DFT (r2SCAN) predicts that TaTi3V2Cu2 (#25) has an average nearest-neighbor distance around Ta (CN = 14) of 2.840 Å. DFT (r2SCAN) gives Ta2Nb2Pt (#8) an average nearest-neighbor distance around Ta (CN = 14) of 3.015 Å and an average nearest-neighbor distance around Nb (CN = 14) of 3.016 Å.